LiGaS2 (space group P3m1)
functional: PBEsol
ΔH$_{f}$: -0.91 eV/atom

In4Te (space group P-421c)
functional: PBE
remark: doubtful: it includes the strain energy of another functional's geometry
ΔH$_{f}$: 0.02 eV/atom

HfZrPb$_{2}$O$_{6}$ (space group Amm2)
functional: MACE-MPA-0 (machine-learned potential)
ΔH$_{f}$: -2.66 eV/atom

In$_{2}$PAs (space group Ama2)
functional: MACE-MPA-0+D3(BJ) (machine-learned potential)
ΔH$_{f}$: -0.18 eV/atom

Pd$_{3}$IrSi$_{4}$ (space group Pm)
functional: PBE
ΔH$_{f}$: -0.59 eV/atom

PbAg$_{2}$GeS$_{4}$ (space group C2/m)
functional: PBE
ΔH$_{f}$: -0.15 eV/atom
experimental value: PbAg2GeS4 (phase not stated): formation enthalpy -303.6 kJ/mol (298 K, saturated solid solution based on the compound, extrapolated from 240-290 C, EMF)

HgCd$_{5}$Te$_{6}$ (space group P3m1)
functional: PET-OMat-S (machine-learned potential)
ΔH$_{f}$: -0.41 eV/atom

ZrSi$_{2}$O$_{6}$ (space group C2)
functional: r2SCAN
remark: doubtful: it includes the strain energy of another functional's geometry
ΔH$_{f}$: -3.18 eV/atom